DFT results

bare monoclinic HfO2(001), surface Hf atom (bonded to 5 O, and to O of the adsorbate; 0.8 Å below the adsorbate-free surface's top heavy atom; one of 2 alike) beside intact adsorbed Si(OEt)4, coverage 0.95 per nm² by PBEsol ΔSCF on r2SCAN+rVV10 geometries (remark: its lab check passed, but had no case like this; the surface is metastable, as it has a lower form; partly dissociated, with a bond stretched by over 18%; at best metastable, as a reacted form is lower; less sure for a transition metal in a compound) => Hf 4f7/2 BE shift from the substrate signal 0.02 eV